Computed values

Calculations on TaPd3Rh5 in Imm2 with r2SCAN yield a formation energy of -0.23 eV per atom. With SOGGA, we obtain for CoPt12Li3 in P4/mmm (remark: doubtful: it includes the strain energy of another functional's geometry) a formation energy of -0.28 eV per atom. With PBEsol, we obtain for MgCdZn4Se6 in P3m1 a formation energy of -0.72 eV per atom. Calculations on Sc5HfLi4 in P4/mmm with r2SCAN+rVV10 yield a formation energy of 0.20 eV per atom. With PBEsol, we obtain for Zn4SnS5 in R-3m a formation energy of -0.51 eV per atom. Calculations on Ge3P4 in P-43m with PBEsol yield a formation energy of 0.02 eV per atom. Calculations on AlPd3 in Pm-3m with LAK yield a formation energy of -0.49 eV per atom. Calculations on Ni3Ge4 in R-3m with mBEEF (remark: doubtful: it includes the strain energy of another functional's geometry) yield a formation energy of -0.29 eV per atom. Calculations on Sc4TeS2 in Cmcm with r2SCAN yield a formation energy of -1.60 eV per atom. Calculations on Ca2Cu5Al2 in P4/mmm with PET-OMAD-S (machine-learned potential) yield a formation energy of -0.07 eV per atom. With r2SCAN, we obtain for Hg3ZnSe2Te2 in Pmm2 a formation energy of -0.32 eV per atom. Calculations on AgZnTe2 in I-42d with HSE06 (remark: doubtful: it includes the strain energy of another functional's geometry) yield a formation energy of -0.23 eV per atom. With PBEsol, we obtain for Ni6Au2Sn4BiSb in P1 a formation energy of -0.18 eV per atom. Calculations on HfPdNiAl in P-6m2 with LDA yield a formation energy of -0.75 eV per atom. Calculations on Pb2SnBeTe4 in C2/m with SOGGA (remark: doubtful: it includes the strain energy of another functional's geometry) yield a formation energy of -0.17 eV per atom. With PBEsol, we obtain for TiMnCo2 in P4/mmm a formation energy of -0.27 eV per atom.